DFT results

Task: estimate the MACE-MPA-0 (machine-learned potential) result for monoclinic Ca4SnPbO8 (space group P2/m).
Answer: S-wave velocity of the polycrystalline material 3.255 km s⁻¹ and Debye temperature derived from elastic moduli 449.2 K

Task: estimate the r2SCAN+D3(BJ) result for monoclinic TeSe5 (space group C2).
Answer: S-wave velocity of the polycrystalline material 1.439 km s⁻¹ and Debye temperature derived from elastic moduli 156.4 K

Q: What does DFT (PBEsol) give for tetragonal Ti2CN (space group P4/mmm)?
A: The S-wave velocity of the polycrystalline material is 6.312 km s⁻¹ and the Debye temperature derived from elastic moduli is 977.6 K.

Q: What does MACE-MPA-0 (machine-learned potential) give for monoclinic ordered ZnSi0.5Ge0.5N2 (space group Pc)?
A: The S-wave velocity of the polycrystalline material is 4.362 km s⁻¹ and the Debye temperature derived from elastic moduli is 644.8 K.

Q: What does r2SCAN+D3(BJ) give for monoclinic Hg3BiSbS2Cl8 (space group Cm)?
A: The S-wave velocity of the polycrystalline material is 1.457 km s⁻¹ and the Debye temperature derived from elastic moduli is 162.8 K.

Task: estimate the PET-MAD-S 1.6+D3(BJ) (machine-learned potential) result for trigonal YSc2F9 (space group P-3m1).
Answer: S-wave velocity of the polycrystalline material 3.659 km s⁻¹ and Debye temperature derived from elastic moduli 468.9 K

Q: What does PET-OMAD-S (machine-learned potential) give for cubic Ru3Pd (space group Pm-3m)?
A: The S-wave velocity of the polycrystalline material is 3.670 km s⁻¹ and the Debye temperature derived from elastic moduli is 508.6 K.

Q: What does PET-OMAD-S (machine-learned potential) give for orthorhombic ordered Zr0.5Ti0.5VSi4 (space group C222)?
A: The S-wave velocity of the polycrystalline material is 4.795 km s⁻¹ and the Debye temperature derived from elastic moduli is 658.2 K.

Task: estimate the SevenNet-0 (machine-learned potential) result for monoclinic Al5Cu4Ni (space group C2/m).
Answer: S-wave velocity of the polycrystalline material 2.354 km s⁻¹ and Debye temperature derived from elastic moduli 330.0 K

Task: estimate the DFT (PBEsol) result for Ga2AlInO6 (space group R3).
Answer: S-wave velocity of the polycrystalline material 3.883 km s⁻¹ and Debye temperature derived from elastic moduli 597.9 K

Task: estimate the PET-MAD-S 1.6 (machine-learned potential) result for orthorhombic ordered Zn0.5Cd0.5Se0.5S0.25Te0.25 (space group Pmm2).
Answer: S-wave velocity of the polycrystalline material 1.992 km s⁻¹ and Debye temperature derived from elastic moduli 223.8 K

Q: What does PET-OMat-S (machine-learned potential) give for BeAlCo2 (space group Fm-3m)?
A: The S-wave velocity of the polycrystalline material is 4.161 km s⁻¹ and the Debye temperature derived from elastic moduli is 633.3 K.